Simulation summary

With HISS, we obtain for Ta3Tl (space group P4/mmm) (at 4.5 GPa) a lowest ω_opt(Γ) (< 0 if imaginary) of 119.2 cm^-1.

Calculations on Sn2PbSi (space group I-42d) (+1% uniaxial strain along [110]) with DFT-PBEsol yield a lowest ω_opt(Γ) (< 0 if imaginary) of 29.06 cm^-1.

With DFT-PBEsol, we obtain for Ga2Te5 (space group I4/m) (-2.4% uniaxial strain along [001]) a lowest ω_opt(Γ) (< 0 if imaginary) of 62.99 cm^-1, a mean high-frequency relative permittivity of 17.38 and a long-wavelength index of refraction (isotropic average) of 4.168.

Calculations on FeNb2O9Pb3 (space group P-3m1, trigonal) (at the lattice parameters of Ba3FeNb2O9) with DFT-r2SCAN (remark: doubtful: a control may not isolate what it is meant to, or may not be quite as described) yield a lowest ω_opt(Γ) (< 0 if imaginary) of -403.2 cm^-1.

With DFT-PBEsol, we obtain for Cu6TaTi2 (space group P6/mmm, hexagonal) a lowest ω_opt(Γ) (< 0 if imaginary) of 95.10 cm^-1, a 300 K lattice-scattering resistivity in the basal plane of 25.33 μΩ-cm, a c-axis electron-phonon resistivity at 300 K of 11.27 μΩ-cm, a λe-ph of 0.325 and an electronic mean free path at T = 300 K of 7.130 nm.

With PET-MAD-S 1.6 (machine-learned potential), we obtain for CGeSn6 (space group P3m1, trigonal) a lowest ω_opt(Γ) (< 0 if imaginary) of 26.39 cm^-1.

Calculations on Au6Cs2SSe3 (space group Cm, monoclinic) (at the lattice parameters of Fr2Au6Se3S) with DFT-r2SCAN yield a lowest ω_opt(Γ) (< 0 if imaginary) of 14.33 cm^-1.

With non-SCC DFTB (tight binding), we obtain for pyrite-type SiO2 (space group Pa-3) (at 1.5 GPa) a lowest ω_opt(Γ) (< 0 if imaginary) of 373.1 cm^-1.

With DFT-PBEsol, we obtain for Se5Sn4Sr (space group Immm, orthorhombic) (-3% [010] uniaxial strain, lateral dimensions fixed) a lowest ω_opt(Γ) (< 0 if imaginary) of 41.01 cm^-1.

Calculations on gallium antimonate (GaSbO4) (space group P21/c, monoclinic) with DFT-PBEsol yield a lowest ω_opt(Γ) (< 0 if imaginary) of 115.7 cm^-1.

Calculations on Cs2I4Se (space group I4/mmm, tetragonal) ((001) biaxial strain, ε∥ = +3%, ε⊥ = 0) with DFT-r2SCAN yield a lowest ω_opt(Γ) (< 0 if imaginary) of 18.27 cm^-1, a mean high-frequency relative permittivity of 3.321 and a long-wavelength index of refraction (isotropic average) of 1.822.

Calculations on YScC (space group P2/m) (+2.4% uniaxial strain along [010], other dimensions held) with PET-OMat-S (machine-learned potential) yield a lowest ω_opt(Γ) (< 0 if imaginary) of 122.0 cm^-1.